Computed values

According to revTPSS, monoclinic CdHg5Se6 (Pm) (remark: doubtful: it includes the strain energy of another functional's geometry) has an E_f of -0.21 eV per atom.
According to LDA, orthorhombic BGa3P3Sb (Pmm2) has a ρ of 4.744 g/cm3, a mean distance to the closest neighbouring atom of 2.261 Å, an a of 3.721 Å, a length of lattice vector b of 3.772 Å, a length of lattice vector c of 10.84 Å and an average of the 4 shortest interatomic distances from the B site of 2.198 Å.
According to PBEsol, MnRh2NiAl4 (Cmmm) has a DOS within ~0.4 eV of EF of 0.453 states/eV per atom, a spin polarization near the Fermi level of -26.23 % and a maximum local spin moment of 1.146 μB.
At the PBEsol level, monoclinic Bi2I3P3Sb2 (Cm) shows a DOS within ~0.2 eV of EF of 0.306 states/eV per atom.
At the PBE+U level, tetragonal O6PbSnTi2 (P4/mmm) (at a pressure of 3 GPa) shows a mh* (harmonic average over directions) of 0.395 m_0.
At the r2SCAN level, HfZr2GeO8 (Amm2) shows a V/N of 11.0 Å3/atom.
At the SevenNet-0+D3(BJ) (machine-learned potential) level, Mg2ZrSiO6 (R3) (remark: without LO-TO splitting) shows a top zone-centre optical mode of 704 cm^-1.
According to PW91, monoclinic C2Ge4Si5Zr (Pm) (remark: doubtful) has a DOS within ~0.4 eV of EF of 0.146 states/eV per atom.